With DFT-PBEsol, we obtain for the (11-20) facet of rhombohedral Ti3AgTe6 [R-3] (9.8 Å thin film) a specific surface energy of 0.5 J/m².
Calculations on the (110) facet of tetragonal WFePt2 [P4/mmm] (7.7 Å thin film) with r²SCAN+rVV10 (remark: doubtful: it includes the strain energy of another functional's geometry) yield a specific surface energy of 3.0 J/m².
With HISS, we obtain for the (001) facet of monoclinic ScAu8Ga2 [C2/m] (6.5 Å thin film) (remark: doubtful: it includes the strain energy of another functional's geometry) a specific surface energy of 0.9 J/m².
With DFT-r2SCAN, we obtain for the (11-20) facet of trigonal InGaNAs [P3m1] (3.8 Å thin film) a specific surface energy of 0.5 J/m².
Calculations on the (110) facet of chalcopyrite CdSnSb2 (18.4 Å thin film) with DFT-PBEsol yield a specific surface energy of 0.5 J/m².
Calculations on the (110) facet of tetragonal Hf4ZrC5 [I4/m] (15.5 Å thin film) with DFT-HSE06 (remark: doubtful: it includes the strain energy of another functional's geometry) yield a specific surface energy of 2.9 J/m².
With r²SCAN+D4, we obtain for the (0001) facet of trigonal Na3InCl6 [P-31c] (12.4 Å thin film) a specific surface energy of 0.2 J/m².
With DFT-PBEsol, we obtain for the (110) facet of monoclinic Mg3ZnAl [C2/m] (16.7 Å thin film) a specific surface energy of 0.8 J/m².
Calculations on the (110) facet of orthorhombic CuAl5 [Pmmm] (9.0 Å thin film) with EAM (force field) yield a specific surface energy of 0.9 J/m².
Calculations on the (010) facet of monoclinic Sc6SiSe3S2 [C2/m] (5.6 Å thin film) with DFT-r2SCAN yield a specific surface energy of 1.0 J/m².
With MACE-MPA-0 (machine-learned potential), we obtain for the (100) facet of tetragonal LaRuNiGa2 [P4/nmm] (6.5 Å thin film) a specific surface energy of 1.3 J/m².
With PET-OMat-S (machine-learned potential), we obtain for the (11-20) surface of V2ZnN [R-3m] (7.1 Å film) a specific surface energy of 2.1 J/m².
Calculations on the (110) facet of tetragonal V4MnAl [P4/mmm] (8.4 Å thin film) with PET-OMat-S (machine-learned potential) yield a specific surface energy of 2.4 J/m².
Calculations on the (0001) facet of hexagonal Fr3As [P63/mmc] (5.7 Å thin film) with HISS (remark: doubtful: it includes the strain energy of another functional's geometry) yield a specific surface energy of 0.1 J/m².
Calculations on the (10-10) facet of hexagonal GdPdIn [P-62m] (6.6 Å thin film) with BEEF-vdW (remark: doubtful: it includes the strain energy of another functional's geometry) yield a specific surface energy of 1.2 J/m².
With r²SCAN+rVV10, we obtain for the (100) facet of monoclinic Sc2Au2Zn3 [C2/m] (8.8 Å thin film) a specific surface energy of 1.6 J/m².
Calculations on the (110) surface of ZnTiO3 [P-1] (11.7 Å film) with r²SCAN+D3(BJ) yield a specific surface energy of 1.3 J/m².
Calculations on the (110) facet of cubic Rb2AgRhCl6 [Fm-3m] (7.0 Å thin film) with vdW-DF (remark: doubtful: it includes the strain energy of another functional's geometry) yield a specific surface energy of 0.4 J/m².
With DFT-r2SCAN, we obtain for the (100) facet of monoclinic CrFe2Pd8 [C2/m] (13.2 Å thin film) (remark: not the ground state) a specific surface energy of 1.9 J/m².
Calculations on the (100) facet of monoclinic InAl4As3Sb2 [C2] (14.1 Å thin film) with DFT-HSE06 yield a specific surface energy of 1.2 J/m².
With MACE-MPA-0 (machine-learned potential), we obtain for the (100) surface of ScZr2Co [Pnma] (15.4 Å film) a specific surface energy of 1.7 J/m².
With Stillinger-Weber (force field), we obtain for the (11-20) facet of trigonal Zn3S2Se [P3m1] (7.7 Å thin film) a specific surface energy of 1.1 J/m².
Calculations on the (100) facet of tetragonal In2AlAsSb2 [I-4m2] (8.8 Å thin film) with DFT-HSE06 yield a specific surface energy of 0.5 J/m².
Calculations on the (001) facet of monoclinic Sr2ZnO3 [C2/c] (5.9 Å thin film) with rigid-ion Morse (force field) yield a specific surface energy of 1.0 J/m².
With HISS, we obtain for the (10-11) facet of rhombohedral Sc6ReO12 [R-3] (11.7 Å thin film) (remark: doubtful: it includes the strain energy of another functional's geometry) a specific surface energy of 1.5 J/m².
Calculations on the (010) facet of orthorhombic IrNiGe2 [Pmc21] (11.9 Å thin film) with DFT-r2SCAN yield a specific surface energy of 2.4 J/m².
With DFT-HSE06, we obtain for the (10-10) facet of hexagonal Zr6GeSb2 [P-62m] (13.0 Å thin film) (remark: doubtful: it includes the strain energy of another functional's geometry) a specific surface energy of 1.7 J/m².
With DFT (LDA), we obtain for the (110) surface of TiMnRhCo [F-43m] (8.4 Å film) (remark: doubtful: it includes the strain energy of another functional's geometry) a specific surface energy of 2.5 J/m².
Calculations on the (11-20) facet of rhombohedral Hg2Zn3Se2Te3 [R3m] (6.5 Å thin film) with PET-OMAD-S (machine-learned potential) yield a specific surface energy of 0.3 J/m².
Calculations on the (010) facet of monoclinic Sc2V2O7 [C2/m] (13.3 Å thin film) with DFT (LDA) (remark: doubtful: it includes the strain energy of another functional's geometry) yield a specific surface energy of 1.5 J/m².
With DFT-HSE06, we obtain for the (100) surface of Sn2HgBi2 [P-1] (4.4 Å film) (remark: doubtful: it includes the strain energy of another functional's geometry) a specific surface energy of 0.3 J/m².
Calculations on the (101) surface of Ti5Mn4Fe [P4/mmm] (8.6 Å film) with DFT-r2SCAN (remark: doubtful) yield a specific surface energy of 2.0 J/m².